DFT results

formula; system; method; remark; result
a-InGaZnO4 at a low density of 5.24 g/cm³; "O atom (neighbours Zn at 1.96 Å (which has 4 O), In at 2.09 Å (4 O), In at 2.15 Å (5 O), Zn at 2.26 Å (4 O); 3.34 Å from the defect) at an O vacancy holding two H (charge 0; as two H on metals; the missing O was bonded to 1 In, 1 Ga and 1 Zn; nearest metals Ga at 1.7 Å, Zn at 2.0 Å, In at 2.6 Å, Zn at 3.0 Å and In at 3.6 Å)"; HSE06 ΔSCF on r²SCAN geometries; "not checked against measurements; a learned potential made the glass; includes a lasting rearrangement of the glass"; O 1s core-level binding energy shift relative to the O average in the defect-free film 0.38 eV
amorphous In-Zn-O with In:Zn = 1:3; hydroxyl's O at an O vacancy holding two H (charge +2); LAK ΔSCF on r²SCAN geometries; "a learned potential made the glass; without the cell's charged background, about 0.2 eV higher per unit of positive charge"; "O 1s core-level shift (CLS) averaged over 7 sites and referenced to the mean O binding energy in the defect-free film 1.87 eV; O 1s core-level shift (CLS) from the mean O 1s BE of the defect-free film, minimum across 7 sites 1.45 eV; E_b(O 1s, highest of 7 sites) − E_b(O 1s, defect-free film mean) 2.25 eV"
amorphous Ga-Zn-O with Ga:Zn = 1:5; O atom (neighbours Zn at 1.96 Å (which has 4 O), Zn at 1.96 Å (4 O), Zn at 2.01 Å (4 O), Zn at 2.02 Å (4 O)), melt-quench model no. 7, without defects; HSE06 ΔSCF on r²SCAN geometries; "not checked against measurements; a learned potential made the glass"; O 1s core-level binding energy shift relative to the O average in the defect-free film -0.56 eV
Al2O3-covered Si(001); "O atom (bonded to 2 Si at 1.65 Å with an angle of 149°; 3.5 Å from the defect's centre; 0.2 Å into the Si from the interface) at an O vacancy (charge 0; 2.8 Å into the amorphous Al2O3 from the interface) in a stack"; PBEsol ΔSCF on HSE06 geometries; "atoms' shifts narrowly missed their lab check; one small model of the interface; includes this model's interface dipole"; "E_B − ⟨E_B⟩ for O 1s (average taken inside the amorphous Al2O3 without the defect) -0.40 eV; initial-state component of the O 1s binding-energy shift, referenced to the average peak position inside the pristine a-Al2O3 0.47 eV; O 1s final-state shift, referenced to the mean peak position in the interior of the pristine amorphous Al2O3 -0.87 eV"
amorphous HfO2 on an amorphous In2O3 substrate; "O atom (bonded to 2 Hf at 2.02 to 2.06 Å and 1 In at 2.04 Å; 3.1 Å from the defect's centre; 1.2 Å into the amorphous HfO2 from the interface) at interstitial H (charge +1; 1.0 Å into the amorphous In2O3 from the interface) in a stack"; r²SCAN ΔSCF on HSE06 geometries; "atoms' shifts narrowly missed their lab check; one small model of the interface; includes this model's interface dipole"; E_B − ⟨E_B⟩ for O 1s (average taken inside the amorphous In2O3 without the defect) 0.40 eV
monoclinic zirconia; Si-Al pair (SiZr–AlZr), charge -1, atom: O with 1 Si at 1.66 Å, 1 Al at 1.98 Å and 1 Zr at 2.19 Å, 1.7 Å from the defect; HSE06 ΔSCF on r²SCAN geometries; such values missed their lab check; "O 1s binding energy shift with respect to the corresponding site in the pristine bulk 0.72 eV; ΔE_B(O 1s) relative to the perfect-crystal O site average 0.47 eV"
amorphous 1:3:2 indium-gallium-zinc oxide; "O atom (neighbours Ga at 1.78 Å (which has 3 O), Zn at 2.01 Å (5 O), In at 2.12 Å (5 O); 2.69 Å from the defect) at an O vacancy holding one H (charge +1; as H on metal; the missing O was bonded to 2 Ga and 1 Zn; nearest metals Ga at 1.8 Å, Ga at 1.9 Å, Zn at 2.2 Å, Ga at 2.9 Å and Zn at 3.4 Å)"; HSE06 ΔSCF on r²SCAN geometries; "not checked against measurements; a learned potential made the glass; without the cell's charged background, about 0.2 eV higher per unit of positive charge"; O 1s core-level binding energy shift relative to the O average in the defect-free film 0.01 eV
amorphous Al2O3 on an amorphous InGaZnO4 substrate; "O atom (bonded to 1 H at 0.97 Å, 1 Zn at 2.15 Å and 2 In at 2.30 to 2.40 Å; bonded to the added H; 6.9 Å into the amorphous InGaZnO4 from the other interface) at an O vacancy with added 2 H (charge +2; 6.8 Å into the amorphous InGaZnO4 from the interface) in a stack"; r²SCAN ΔSCF on HSE06 geometries; "atoms' shifts narrowly missed their lab check; one small model of the interface; includes a wider rearrangement of the stack; atoms move off their sites"; E_B(O 1s, with defect) − E_B(O 1s, same atom without defect) 2.28 eV
pristine wurtzite ZnO(10-10); "O atom (in C5H7O2; bonded to C, and to Zn of the surface; one of 2 alike) of reacted acetylacetone (enol) (split into C5H7O2 (on Zn) and H (on O)), adsorbate coverage of 0.75 per nm²"; HSE06 ΔSCF on r²SCAN+rVV10 geometries; "not checked against measurements; other products may be lower"; O 1s XPS chemical shift from O bound to C in gas-phase acetylacetone (Hacac) -0.34 eV
bare Co(0001); O atom (bonded to H, and to 3 Co of the surface) of intact adsorbed OH, coverage 1.19 per nm²; RPBE ΔSCF on r²SCAN+rVV10 geometries; not checked against measurements; shift in O 1s core ionisation energy (binding energy plus adsorbate-free surface work function) relative to oxygen attached to 2 H in H2O gas -3.45 eV
adsorbate-free Ta (110) facet; O atom (bonded to C, and to 3 Ta of the surface) of intact adsorbed HCOOH, adsorbate coverage of 0.81 per nm²; PBEsol ΔSCF on r²SCAN+rVV10 geometries; not checked against measurements; ΔBE(O 1s) vs. O bonded to C in HCOOH(g) (adsorbate-free surface work function Φ added) -1.70 eV
amorphous In-Ga-Zn oxide (In:Ga:Zn = 1:4:1); O atom (of those within 4 Å) whose 1s level changes most at an O vacancy (charge 0); HSE06 ΔSCF on r²SCAN geometries; "not checked against measurements; a learned potential made the glass; some sites may ionize in a larger cell; some sites include a lasting rearrangement of the glass"; "O 1s core-level shift (CLS) averaged over 32 sites and referenced to the mean O binding energy in the defect-free film -0.12 eV; O 1s core-level shift (CLS) from the mean O 1s BE of the defect-free film, minimum across 32 sites -1.23 eV; E_b(O 1s, highest of 32 sites) − E_b(O 1s, defect-free film mean) 0.94 eV; 1-standard-deviation spread of the O 1s XPS chemical shift over 32 sites 0.55 eV; site-averaged O 1s CLS in 3-fold gallium coordination (8 sites, site BE minus mean O BE in the defect-free film) 0.08 eV; site-averaged oxygen 1s core-electron binding energy shift (ΔCEBE) for the 8 sites bonded to 1 indium and 2 gallium atoms, relative to the oxygen mean in the defect-free film 0.06 eV"